Simulation summary

β-Si3N4 [P63/m], B on Si's site next to C on Si's site, net spin 0 μB at charge -1 and 1 μB at charge -2; HISS + one-dimensional multiphonon theory with HSE06 coupling (remark: the pair isn't bound at some charges; such values missed their lab check badly, and real capture can be far faster); electron capture cross-section σn at 300 K via direct multiphonon emission, defect charge q = -1 before capture 4.5e-20 cm²
cubic In₂O₃, V_In–Sn_In center, first In site 6-coordinate by O, mean 2.18 Å, second In site 6-coordinate by O, mean 2.19 Å, spin-only moments 1 μB (charge -1) and 0 μB (charge -2), charge -2 in a higher-lying local minimum; HSE06 + one-dimensional multiphonon theory (remark: one charge is never the lowest (negative U); such values missed their lab check badly, and real capture can be far faster); electron capture cross-section σn at 300 K via direct multiphonon emission, defect charge q = -1 before capture 5.7e-17 cm²; electron capture cross-section σn at 150 K via direct multiphonon emission, defect charge q = -1 before capture 2.7e-17 cm²; electron capture cross-section σn at 450 K via direct multiphonon emission, defect charge q = -1 before capture 7.1e-17 cm²; direct multiphonon rate coefficient for electron capture at T = 300 K into the defect with initial charge q = -1 1.4e-09 cm³/s; local Arrhenius activation energy of the electron-capture cross-section σn at about 300 K, trap charge -1 before capture 0.02 eV
zinc blende SiC, Sc_Si defect, net magnetization 1 μB (q = 0), 0 μB (q = -1); HISS + one-dimensional multiphonon theory with HSE06 coupling (remark: from an extrapolated curve; near or past the s-wave limit, so it only shows fast capture; such values missed their lab check badly, and real capture can be far faster); direct non-radiative multiphonon capture cross-section for holes at 300 K, defect initially in charge state -1 6.2e-14 cm²
diamond cubic Si [Fd-3m], Au on Si's site next to Ga on Si's site, net spin 2 μB at charge 0 and 1 μB at charge -1; HISS + one-dimensional multiphonon theory with HSE06 coupling (remark: the spin is unsure; from an extrapolated curve; other routes probably dominate; such values missed their lab check badly, and real capture can be far faster); electron capture cross-section σn at 300 K via direct multiphonon emission, defect charge q = 0 before capture 9.9e-21 cm²; direct non-radiative multiphonon capture cross-section for holes at 300 K, defect initially in charge state -1 3.1e-23 cm²
monoclinic Ga₂O₃, V_O–C_O center, first O site 3-coordinate by Ga, mean 1.91 Å, second O site 4-coordinate by Ga, mean 2.01 Å, spin-only moments 1 μB (charge +1) and 0 μB (charge 0), charge 0 in a higher-lying local minimum; HSE06 + one-dimensional multiphonon theory (remark: one charge is never the lowest (negative U); other routes probably dominate; such values missed their lab check badly, and real capture can be far faster); electron capture cross-section σn at 300 K via direct multiphonon emission, defect charge q = +1 before capture 1.1e-16 cm²; electron capture cross-section σn at 150 K via direct multiphonon emission, defect charge q = +1 before capture 3.4e-17 cm²; electron capture cross-section σn at 450 K via direct multiphonon emission, defect charge q = +1 before capture 1.9e-16 cm²; direct multiphonon rate coefficient for electron capture at T = 300 K into the defect with initial charge q = +1 2.5e-09 cm³/s; local Arrhenius activation energy of the electron-capture cross-section σn at about 300 K, trap charge +1 before capture 0.04 eV
wurtzite ZnO [P6₃mc], Ru_Zn defect, net magnetization 5 μB (q = +1), 4 μB (q = 0); HSE06 + one-dimensional multiphonon theory (remark: such values missed their lab check badly, and real capture can be far faster); direct non-radiative multiphonon capture cross-section for holes at 300 K, defect initially in charge state 0 3.9e-23 cm²; direct non-radiative multiphonon capture cross-section for holes at 150 K, defect initially in charge state 0 2.3e-24 cm²; direct non-radiative multiphonon capture cross-section for holes at 450 K, defect initially in charge state 0 4.9e-22 cm²; direct multiphonon hole capture coefficient at 300 K for the defect in charge state 0 3.5e-16 cm³/s; activation energy of the hole capture cross section near 300 K for charge state 0 0.15 eV
monoclinic HfO₂, Feᵢ defect, net magnetization 2 μB (q = 0), 1 μB (q = -1); r2SCAN + one-dimensional multiphonon theory with HSE06 coupling (remark: such values missed their lab check badly, and real capture can be far faster); electron capture cross-section σn at 300 K via direct multiphonon emission, defect charge q = 0 before capture 9.6e-17 cm²
zinc-blende GaAs [F-43m], Be on Ga's site next to a vacancy of As, net spin 1 μB at charge -1 and 0 μB at charge -2; HSE06 + one-dimensional multiphonon theory (remark: one charge is never the lowest (negative U); the pair isn't bound at some charges; one vibration describes it poorly; such values missed their lab check badly, and real capture can be far faster); electron capture cross-section σn at 300 K via direct multiphonon emission, defect charge q = -1 before capture 1.9e-16 cm²; electron capture cross-section σn at 150 K via direct multiphonon emission, defect charge q = -1 before capture 3.3e-17 cm²; electron capture cross-section σn at 450 K via direct multiphonon emission, defect charge q = -1 before capture 3.1e-16 cm²; direct multiphonon rate coefficient for electron capture at T = 300 K into the defect with initial charge q = -1 9.2e-09 cm³/s; local Arrhenius activation energy of the electron-capture cross-section σn at about 300 K, trap charge -1 before capture 0.04 eV
rutile SnO₂ [P4₂/mnm], Mg_Sn defect, net magnetization 3 μB (q = +1), 2 μB (q = 0); DD-r2SCAN + one-dimensional multiphonon theory with HSE06 coupling (remark: the same atoms are lower as another defect; the spin is unsure; from an extrapolated curve; other routes probably dominate; such values missed their lab check badly, and real capture can be far faster); electron capture cross-section σn at 300 K via direct multiphonon emission, defect charge q = +1 before capture 1.6e-22 cm²
wurtzite GaN, V_N–Mn_Ga center, net magnetization 5 μB (q = 0), 4 μB (q = -1); HISS + one-dimensional multiphonon theory with HSE06 coupling (remark: other routes probably dominate; such values missed their lab check badly, and real capture can be far faster); electron capture cross-section σn at 300 K via direct multiphonon emission, defect charge q = 0 before capture 2.5e-17 cm²
Si2N2O [Cmc21], Fe on Si's site, net spin 3 μB at charge +1 and 4 μB at charge 0; r2SCAN + one-dimensional multiphonon theory with HSE06 coupling (remark: the spin is unsure; from an extrapolated curve; such values missed their lab check badly, and real capture can be far faster); direct non-radiative multiphonon capture cross-section for holes at 300 K, defect initially in charge state 0 1.8e-15 cm²
rhombohedral LaAlO3 [R-3c], Mn on Al's site, net spin 3 μB at charge +1 and 4 μB at charge 0; r2SCAN + one-dimensional multiphonon theory with HSE06 coupling (remark: a lower electronic state was found; such values missed their lab check badly, and real capture can be far faster); direct non-radiative multiphonon capture cross-section for holes at 300 K, defect initially in charge state 0 2.4e-19 cm²
rutile TiO2 [P42/mnm], Au on Ti's site, net spin 0 μB at charge -1 and 1 μB at charge -2; HSE06 + one-dimensional multiphonon theory (remark: depends on the cell's size; the host also self-traps holes; a lower state was found; other routes probably dominate; depends on where the coupling is taken; such values missed their lab check badly, and real capture can be far faster); direct non-radiative multiphonon capture cross-section for holes at 300 K, defect initially in charge state -2 2.4e-23 cm²; direct non-radiative multiphonon capture cross-section for holes at 150 K, defect initially in charge state -2 1.4e-23 cm²; direct non-radiative multiphonon capture cross-section for holes at 450 K, defect initially in charge state -2 5.9e-23 cm²; direct multiphonon hole capture coefficient at 300 K for the defect in charge state -2 1.7e-16 cm³/s; activation energy of the hole capture cross section near 300 K for charge state -2 0.05 eV
C [Fd3̄m], Ti_C defect, net magnetization 1 μB (q = +1), 0 μB (q = 0); DD-r2SCAN + one-dimensional multiphonon theory with HSE06 coupling (remark: such values missed their lab check badly, and real capture can be far faster); direct non-radiative multiphonon capture cross-section for holes at 300 K, defect initially in charge state 0 2.2e-14 cm²
hexagonal La2O3 [P-3m1], C on O's site, net spin 1 μB at charge +3 and 2 μB at charge +2, in a metastable form at charge +3; HISS + one-dimensional multiphonon theory with HSE06 coupling (remark: one charge is never the lowest (negative U); the host also self-traps holes; such values missed their lab check badly, and real capture can be far faster); direct non-radiative multiphonon capture cross-section for holes at 300 K, defect initially in charge state +2 1e-21 cm²
cubic Sc₂O₃, Al_Sc defect, Sc site type: 6 × O at mean 2.12 Å, spin polarization 0 μB at q = 0 and 1 μB at q = -1; DD-r2SCAN + one-dimensional multiphonon theory with HSE06 coupling (remark: from an extrapolated curve; such values missed their lab check badly, and real capture can be far faster); electron capture cross-section σn at 300 K via direct multiphonon emission, defect charge q = 0 before capture 2e-17 cm²